First-principles data

Task: estimate the PBEsol result for ScGaInAlO6 [No. 8] (+1.6% axial strain along [010] at fixed cross-section).
Answer: total energy per atom referenced to zero strain 2.573 meV atom⁻¹ and longitudinal stress in uniaxial tension (+) or compression (−) 4.729 GPa

Q: What does PBEsol give for Sc2AlN3 [No. 164] (under uniaxial strain of -1.6% in the [0001] direction)?
A: The total energy per atom referenced to zero strain is 3.785 meV atom⁻¹ and the longitudinal stress in uniaxial tension (+) or compression (−) is -7.177 GPa.

Q: What does PET-MAD-S 1.6 (machine-learned potential) give for In3GaO6 [No. 146] (+2.4% axial strain along [0001] at fixed cross-section)?
A: The total energy per atom referenced to zero strain is 5.196 meV atom⁻¹ and the longitudinal stress in uniaxial tension (+) or compression (−) is 5.740 GPa.

Q: What does r2SCAN give for Sn5GeSi10 [No. 3] (+2% (100) biaxial strain)?
A: The total energy per atom referenced to zero strain is 7.529 meV atom⁻¹ and the average of the two in-plane principal stresses (tension taken as positive) is 2.430 GPa.

Task: estimate the PBE result for ScAlGa2N4 [R3m] (+1.6% biaxial strain in the (0001) plane, other dimensions held).
Answer: total energy per atom referenced to zero strain 8.221 meV atom⁻¹ and average of the two in-plane principal stresses (tension taken as positive) 8.273 GPa

Task: estimate the non-SCC DFTB (tight binding) result for low cristobalite (SiO2) (+1% (110) biaxial strain).
Answer: total energy per atom referenced to zero strain 0.356 meV atom⁻¹ and average of the two in-plane principal stresses (tension taken as positive) 0.426 GPa

Q: What does PET-MAD-S 1.6+D3(BJ) (machine-learned potential) give for demicheleite-(Br) (BiSBr) (-1% (010) biaxial strain)?
A: The total energy per atom referenced to zero strain is 0.658 meV atom⁻¹ and the average of the two in-plane principal stresses (tension taken as positive) is -0.388 GPa.

Q: What does revPBE give for cassiterite (SnO2) (under uniaxial strain of -0.75% in the [001] direction)?
A: The total energy per atom referenced to zero strain is 0.618 meV atom⁻¹ and the longitudinal stress in uniaxial tension (+) or compression (−) is -1.994 GPa.